Formula; Symmetry; Functional; Result
TaNbSe3 (tantalum niobium selenide); P21/m; PET-OMAD-S (machine-learned potential); ΔE_f -0.86 eV per atom
VSe2; P-3m1; PBE+D3(BJ); magnetic moment per atom 0.18 μB per atom